We ran DFT-r2SCAN on Er₅Ni₂Ru₄Si₄Sn₄Te₂ [I4/mmm] and found that its energy of formation is -0.88 eV per atom.